Calculated properties

compound; symmetry; case; functional; remark; WF [eV]
Rh3Zn2Sb; P-3m1; (11-20) surface, 4.3 Å film; HSE; -; 4.64
NiGeP3; Cc; (010) surface, 15.8 Å film; r²SCAN; -; 4.56
Sr5Mg; R32; (10-10) slab, 6.0-Å-thick slab; vdW-DF-C09; -; 1.12
RhPdAs; -; slab model of the (10-10) surface, approximately 11 Å thick, indexed in the ordered unit cell, with Pt on the outermost Pd sites; HSE; -; 5.05
TiGa2; I41/amd; (001) slab, 12.1-Å-thick slab; GGA-PBEsol; -; 4.12
TaAu2Cu; P4mm; (110) slab, 10.1-Å-thick slab; r2SCAN+SOC; -; 4.66
Hf4GeC2Bi; P-6m2; (11-20) slab, 5.0-Å-thick slab; AM05; -; 3.29
SrNi4Ga2; I4/mcm; (101) slab, 10.5-Å-thick slab; HSE; -; 3.30
BaNi2Si; Pmmn; (100) slab, 8.0-Å-thick slab; HSE; -; 2.72
Hf3SnSe6Te2; -; nanosheet; GAM; doubtful; 5.19
Mg4CuZn; I422; (100) slab, 9.8-Å-thick slab; r²SCAN; -; 3.60
LaAg2SnGe; I4mm; (100) surface, 4.4 Å film; GGA-PBEsol; -; 4.00
BaLa2Zn3; P4/mmm; (110) slab, 10.7-Å-thick slab; optB88-vdW; -; 1.75
LaTaSi3; -; (11-20) film, about 9 Å thick (on the ordered crystal's own axes); r²SCAN; -; 4.35
Sc2Zr3Zn2; R3m; (11-20) slab, 7.2-Å-thick slab; HSE03; -; 3.86
Hf2InN; R3m; (11-20) surface, 4.8 Å film; HSE; -; 3.65